DFT results

monoclinic Ti4GaGe7 [C2, #5], Si_Ge (site 1 of 5), 1 in every 28 substituted / DFT-PBEsol / substitution energy -0.1 eV
Hf3Zr2C3N2 [Cm], S substituting for C (site 1 of 3), 1 in 9 / DFT-HSE06 / substitution energy 0.3 eV
Pd7Ag5 [Pmm2], Li substituting for Pd (site 1 of 5), 1 in 21 / DFT-PBEsol / substitution energy -0.8 eV
monoclinic In2GaP3 [P21, #4], Cd_In (site 2 of 2), 1 in every 8 substituted / optB88-vdW (remark: doubtful: it includes the strain energy of another functional's geometry) / substitution energy 0.9 eV
orthorhombic Ag3PS4 [Pmn21, #31], Sb_P, 1 in every 4 substituted / DFT-r2SCAN / substitution energy 0.8 eV
Mg12PtIn3 [P4/mmm], Hg substituting for In (site 2 of 2), 1 in 6 / SevenNet-l3i5 (machine-learned potential) / substitution energy -0.2 eV
tetragonal Sr2PdAg [P4/mmm, #123], La_Sr, 1 in every 16 substituted / r2SCAN+SOC (remark: doubtful: it includes the strain energy of another functional's geometry) / substitution energy -0.4 eV
tetragonal Ti2AlSn [P4/mmm, #123], Mo_Ti, 1 in every 16 substituted / DFT-r2SCAN (remark: doubtful) / substitution energy 1.0 eV
tetragonal Co3NiAl4 [P4/mmm, #123], Mn_Co (site 2 of 2), 1 in every 12 substituted / PET-OMat-S (machine-learned potential) / substitution energy 0.8 eV
orthorhombic ordered SrGa1.5Al2.5 [C222, #21], Zn_Al (site 2 of 4), 1 in every 15 substituted / DFT-HSE06 / substitution energy -0.1 eV
tetragonal Fe4Al3B2 [P4/mmm, #123], Sn_Al (next to 2 Al, 4 B and 8 Fe), 1 in every 12 substituted / DFT (LDA) (remark: doubtful: it includes the strain energy of another functional's geometry) / substitution energy 3.1 eV
cubic Ta3Ir [Pm-3n, #223], Ti_Ta, 1 in every 24 substituted / PET-OMat-S (machine-learned potential) / substitution energy -0.2 eV
cubic HfMoFe4 [F-43m, #216], Zr_Hf, 1 in every 4 substituted / DFT-r2SCAN / substitution energy 0.2 eV
hexagonal Fe3Ni13 [P-6m2, #187], Pd_Ni (next to 12 Ni), 1 in every 39 substituted / DFT-PBEsol / substitution energy 0.2 eV
1T-TiTe2, vanadium on the titanium site, 1 in every 9 substituted / PET-OMat-S (machine-learned potential) (remark: doubtful: it includes the strain energy of another functional's geometry) / substitution energy 1.1 eV
rhombohedral Hf2ZrC2 [R-3m, #166], Nb_Zr, 1 in every 7 substituted / rev-vdW-DF2 (remark: doubtful: it includes the strain energy of another functional's geometry) / substitution energy 0.4 eV
tetragonal NbCuAl2 [P4/mmm, #123], Zn_Cu, 1 in every 8 substituted / optB88-vdW (remark: doubtful: it includes the strain energy of another functional's geometry) / substitution energy 0.0 eV
monoclinic Ba3In2Ge4 [C2/m, #12], As_Ge (next to 3 In), 1 in every 12 substituted / DFT-r2SCAN / substitution energy -0.7 eV
ScCu5Sn2 [P4/mmm], Hf substituting for Sc, 1 in 4 / DFT-r2SCAN / substitution energy 0.6 eV
stannite-type Cu2HgGeS4, Ni_Hg, 1 in every 4 substituted / DFT-r2SCAN / substitution energy -0.2 eV
tetragonal TiWPt2Si4 [P4/mmm, #123], Nb_Ti, 1 in every 4 substituted / PET-OMat-S (machine-learned potential) / substitution energy 0.3 eV
orthorhombic Pb3O4 [Pbam, #55], Sc_Pb (site 2 of 2), 1 in every 12 substituted / PET-OMat-S (machine-learned potential) / substitution energy -4.5 eV
ScI3, Y_Sc in a sheet, 1 in every 8 substituted / vdW-DF3-opt1 / substitution energy -0.6 eV
monoclinic Sc4NS [C2/m, #12], Cl_N, 1 in every 6 substituted / DFT-r2SCAN / substitution energy 1.6 eV